First-principles data

RuSi (space group Pm-3m), S trapped at a vacancy of Ru, S next to 6 Si and 2 Ru, including the vacancy's formation, S taken from S2 gas, removed Ru referred to the pure element
functional: RPBE on rescaled r²SCAN geometries
remark: not checked against measurements
solution energy (without zero-point energy): 4.22 eV
solution energy (with zero-point energy from r2SCAN): 4.25 eV

single Na interstitial in borosilicate glass containing four B per 15 Si atoms, defect charge +1, EF at mid-gap, mean over cells (lowest-energy site in each)
functional: r²SCAN+rVV10 on r²SCAN geometries
remark: not checked against measurements; the glass is a bond-switching model
solution energy (against bulk Na): -1.82 eV
solution energy (against a free Na atom): -2.95 eV

hydrogenated a-SiCN containing 21 atom % H (Si46N32C26H28 supercell), one Kr atom, site of lowest insertion energy in one supercell, nearest atom of the unperturbed glass 2.36 Å from its center, tightest contact Kr–H 2.42 Å
functional: PBE0-D3(BJ) on r²SCAN+rVV10 geometries
remark: not checked against measurements; the glass is a bond-switching model; bonds of the glass change; counted from a lower form of the glass
solution energy (from the free gas, negative if bound): -0.31 eV

non-crystalline SiOCN with 11 atom % H (represented by Si40O40N18C10H14), one He atom, site of lowest insertion energy in one supercell, nearest atom of the unperturbed glass 2.69 Å from its center, tightest contact He–H 2.69 Å
functional: rev-vdW-DF2 on r²SCAN+rVV10 geometries
remark: not checked against measurements; the glass is a bond-switching model
solution energy (from the free gas, negative if bound): -0.05 eV

amorphous SiOₓ with x = 1.5 (modelled as Si44O66), one H2 molecule, at one cell's lowest site, centred 2.84 Å from the nearest atom of the undisturbed glass, closest contact H to O 2.54 Å
functional: r²SCAN+rVV10
remark: not checked against measurements; the glass is a bond-switching model
solution energy (from the free gas, negative if bound): -0.13 eV
zero-point correction to the solution energy: 0.07 eV

an extra Bi atom in organosilicate glass (SiCOH) with two methyl groups to three Si, charge +1, Fermi level at mid-gap, mean over cells' lowest sites
functional: DD-PBE0 on r²SCAN geometries
remark: not checked against measurements; the glass is a bond-switching model
solution energy (against a free Bi atom): 0.37 eV

organosilicate glass (SiCOH) with CH3/Si = 1 (Si22C22O33H66 model), one Xe atom, site of lowest insertion energy in one supercell, nearest atom of the unperturbed glass 2.01 Å from its center, tightest contact Xe–H 2.94 Å
functional: PBE0-D3(BJ) on r²SCAN+rVV10 geometries
remark: not checked against measurements; the glass is a bond-switching model
solution energy (from the free gas, negative if bound): -0.15 eV

hybrid organosilica glass (SiCOH) with CH2 substituted for one in four bridging oxygens (simulation cell Si32C16O48H32), one Kr atom, site of lowest insertion energy in one supercell, nearest atom of the unperturbed glass 2.76 Å from its center, tightest contact Kr–H 2.89 Å
functional: r²SCAN+rVV10
remark: not checked against measurements; the glass is a bond-switching model
solution energy (from the free gas, negative if bound): -0.31 eV
zero-point correction to the solution energy: 0.01 eV

amorphous Si28B6P4O75 (BPSG, 3 B : 2 P : 14 Si), one CH4 molecule, site of lowest insertion energy in one supercell, nearest atom of the unperturbed glass 2.97 Å from its center, tightest contact H–O 2.52 Å
functional: rev-vdW-DF2 on r²SCAN+rVV10 geometries
remark: not checked against measurements; the glass is a bond-switching model
solution energy (from the free gas, negative if bound): -0.22 eV

an extra Cu atom in amorphous Na2Si2O5, charge +1, Fermi level at mid-gap, mean over cells' lowest sites
functional: r²SCAN+rVV10 on r²SCAN geometries
remark: not checked against measurements; a learned potential made the glass
solution energy (against bulk Cu): 0.88 eV
solution energy (against a free Cu atom): -3.26 eV

amorphous phase of Al2SiO5, one Ar atom, site of lowest insertion energy in one supercell, nearest atom of the unperturbed glass 2.46 Å from its center, tightest contact Ar–O 2.73 Å
functional: r²SCAN+rVV10
remark: not checked against measurements; a learned potential made the glass
solution energy (from the free gas, negative if bound): 0.27 eV
zero-point correction to the solution energy: 0.03 eV

amorphous phase of ZrSiO4, one He atom, site of lowest insertion energy in one supercell, nearest atom of the unperturbed glass 2.78 Å from its center, tightest contact He–O 2.79 Å
functional: r²SCAN on r²SCAN+rVV10 geometries
remark: not checked against measurements; a learned potential made the glass
solution energy (from the free gas, negative if bound): 0.01 eV